DFT results

HSE gives a missing O atom near the interface of noncrystalline Al2O3 with the β-Ga2O3(-201) surface (0.7 Å into the a-Al2O3 from interface 2) (remark: one site in one model; a metastable level; a lower structure may be missing; this method missed its lab check) a (+2/+1) defect level above EV of β-Ga2O3 of 3.85 eV.

harmonic transition-state theory on r2SCAN+rVV10//rev-vdW-DF2 predicts that the reaction MoCp2Cl2* → Mo(cyclo[CCHCHCHCH])CpCl2* + H* on Mo(110) precovered with 11.4 O per nm² (1.75 nm² cell) (remark: the same calculation in rev-vdW-DF2 missed its lab check on clean surfaces' barriers; the layer has a lower arrangement that the search missed; the layer rearranges into a higher form than its reference, and a lower one may exist; any barrier to entering the layer is left out; may be too fast, as any rise to the separated fragments isn't counted) has a base-10 logarithm of the reaction probability per incident gas molecule at 300 °C, if not blocked by the layer of 0.0.

r2SCAN+rVV10//rev-vdW-DF2 predicts that Hf(CH3)2* → Hf(CH3)* + CH3* on HfSi(210) (Si-term., b < c < a) (remark: this method puts whole depositions too far uphill) has a ΔE of reaction with adsorbates at infinite separation of 1.15 eV.

ωB97X-D3(BJ) predicts that the protonolysis reaction MoI4 + HN(CH3)2 → Mo(N(CH3)2)I3 + HI in the gas phase has a change in entropy from reactants to products at 298 K and 1 bar of 0.1 J/(mol K) and a ΔZPE_rxn of -15.1 kJ mol⁻¹.

r2SCAN + T-matrix and Boltzmann transport predicts that the Cr interstitial (Cr_i) in 3C-SiC in #216 (defect conc. 1E20/cm3, q = +1, 5 unpaired e⁻, excl. free-carrier scattering) (remark: this method missed its lab check on dopants that give free carriers; the defect's scattering is probably a little low; leaves out scattering by the defect's spin or reorientation) has a mean inverse phonon lifetime at 2 THz from defect-induced force-constant changes alone of 0.11 ns⁻¹, a mean inverse phonon lifetime at 3 THz from defect-induced force-constant changes alone of 0.63 ns⁻¹, a mean inverse phonon lifetime at 4 THz from defect-induced force-constant changes alone of 2.3 ns⁻¹, a mean inverse phonon lifetime at 6 THz from defect-induced force-constant changes alone of 15 ns⁻¹, a mean inverse phonon lifetime at 8 THz from defect-induced force-constant changes alone of 75 ns⁻¹ and a mean inverse phonon lifetime at 12 THz from defect-induced force-constant changes alone of 140 ns⁻¹.

rev-vdW-DF2 gives the splitting of adsorbed SiH3CH3 into adsorbed SiH2CH3 and one hydrogen adatom on Si-terminated CoSi2(111) with silicon predeposited at an areal density of 16.1 atoms/nm² (1.12 nm² surface supercell) (remark: this method missed its lab check on clean surfaces' barriers) an activation energy from the adsorbed reactant of 0.60 eV, an ETS − E(separately adsorbed products) of 1.53 eV and an apparent activation energy relative to the gas-phase reactant of 0.35 eV.

r2SCAN+rVV10 predicts that SiMe3Cl adsorbed on GaN(0001), with three F for every four top Ga atoms (non-dissociative adsorption, θ = 0.95 nm⁻²) (remark: the slab has an unscreened polarization field; at best metastable, as a reacted form is lower in r2SCAN+rVV10; a bond of the surface opens) has a surface deformation energy of 1.77 eV, a deformation energy of the adsorbate of 0.44 eV, an interaction energy of adsorbate and substrate frozen in their adsorbed geometries of -3.60 eV and a nonlocal dispersion contribution to the adsorption energy of -0.42 eV.

r2SCAN on HSE06 geometries gives the B–Sc complex (B_Mg–Sc_Mg) in MgO in #225 (charge +1, spin 1/2, about Cs symmetry, nucleus: Sc with 6 O at 2.04 to 2.19 Å, part of the defect, 3.45 Å from the atom with the most spin) (remark: transition-metal guests' couplings missed their lab check) a Fermi contact hyperfine coupling of ⁴⁵Sc of -2.97 MHz and a (A∥ − a_iso)/2 for the ⁴⁵Sc nucleus of 0.26 MHz.

RPBE on r2SCAN geometries gives the Na interstitial (Na_i) in Ni2Si in #62 (remark: not checked against measurements; the whole cell distorts, so it may depend on the cell's size; it pushes an atom of Ni off its site) a Na defect formation energy (reference: elemental bulk Na) of 4.93 eV.

r2SCAN on HSE06 geometries predicts that Co on Al's site in wurtzite AlN in P63mc (charge -1, spin 3/2, about C3v symmetry, nucleus: N with 4 Al at 1.89 to 1.90 Å, 3.09 Å from the atom with the most spin) (remark: in a test radical the isotropic part was over 25% off the all-electron value) has an isotropic hyperfine parameter A_iso of ¹⁴N of 0.89 MHz and an axial part b of the ¹⁴N hyperfine interaction (A∥ = a_iso + 2b) of 0.32 MHz.

GGA-PBEsol gives randomly placed Pd atoms on Ni sites in NiAl in #221 (defect-to-lattice-site ratio 6.1:100, corresponding to 12% of the nickel positions) a volumetric mass density of 6.31 g/cm3 and a volume change relative to the perfect crystal with the same number of lattice sites (uncertainty at least 0.5 percentage points) of 3.2 %.

r²SCAN predicts that Hf0.75Zr0.25O2:Sc (Pca2₁, 12.5% cation-site substitution, 3.12% of O sites vacant for charge balance) (zero stress, single Hf21Zr7Sc4O62 SQS, homogeneous polarization switching via the tetragonal phase) (remark: the same calculation in r2SCAN+rVV10 missed its lab check; real films switch at far lower fields) has an intrinsic coercive field from the maximum slope of the switching path, forward of 6.9 MV/cm and an intrinsic coercive field from the maximum slope of the switching path, backward of 6.7 MV/cm.